hexagonal W3GaC2 (P6_3/mmc), at 12 GPa | MS2 | average DOS within approximately ±0.4 eV of the Fermi level 0.587 states/eV per atom
hexagonal HfNi6Ge6 (P6/mmm), (0001) plane strained biaxially by -1.5% | PBEsol+SOC | average DOS within approximately ±0.4 eV of the Fermi level 0.590 states/eV per atom
trigonal HfSn3S7Te (P3m1) | TPSS | average DOS within approximately ±0.4 eV of the Fermi level 0.183 states/eV per atom
tetragonal AlMn (P4/mmm), (001) plane strained biaxially by +1.2% | WC (remark: not the ground state) | average DOS within approximately ±0.4 eV of the Fermi level 1.445 states/eV per atom | largest local spin magnetic moment μ_spin 1.646 μB [observed: unstrained AlMn (τ, P4/mmm): ordered moment 1.94 μB (for Mn)]
monoclinic Ta2CrWN2 (P2_1/m) | DFT-r2SCAN | average DOS within approximately ±0.4 eV of the Fermi level 0.295 states/eV per atom
tetragonal As3Se3O2 (I4/mmm) | r²SCAN+D3(BJ) | average DOS within approximately ±0.4 eV of the Fermi level 0.081 states/eV per atom
monoclinic NbTe2 | optB88-vdW | average DOS within approximately ±0.4 eV of the Fermi level 0.436 states/eV per atom
trigonal TaMo3Se3Te5 (P3m1) | optB88-vdW | average DOS within approximately ±0.4 eV of the Fermi level 0.292 states/eV per atom
tetragonal Sc6Ag2Ga3Sn (I4mm) | r²SCAN-L | average DOS within approximately ±0.4 eV of the Fermi level 0.761 states/eV per atom
TiCo6Pt5 (Cmmm) | rVV10 | average DOS within approximately ±0.4 eV of the Fermi level 1.189 states/eV per atom | spin polarization around the Fermi energy -52.75 % | largest local spin magnetic moment μ_spin 1.543 μB
CaLa3Pt2Si2 (P-1) | rev-vdW-DF2 | average DOS within approximately ±0.4 eV of the Fermi level 0.747 states/eV per atom
orthorhombic Y4GeBiSe2 (Imma), at 1 GPa | DFT-r2SCAN | average DOS within approximately ±0.4 eV of the Fermi level 0.266 states/eV per atom
La2Cu2O5 (Pbam), +2.4% biaxial strain in the (001) plane, other dimensions held | BEEF-vdW | average DOS within approximately ±0.4 eV of the Fermi level 0.253 states/eV per atom
W3TaS2Se4Te2 (P3m1), P3m1 order with 0% unlike pairs | r²SCAN+D3(BJ) | average DOS within approximately ±0.4 eV of the Fermi level 0.290 states/eV per atom
rhombohedral MoWB4 (R-3m), R-3m ordering, 14% unlike pairs | DFT-r2SCAN | average DOS within approximately ±0.4 eV of the Fermi level 0.275 states/eV per atom
MgMoF6 (P63/mmc) | DFT-r2SCAN | average DOS within approximately ±0.4 eV of the Fermi level 0.294 states/eV per atom | spin polarization around the Fermi energy 98.29 % | largest local spin magnetic moment μ_spin 1.687 μB